First-principles data

Ca₃SnSe₄(01-18) surface [R-3m, rhombohedral] was studied in r2SCAN+rVV10, where its surface energy γ equals 0.48 J m⁻².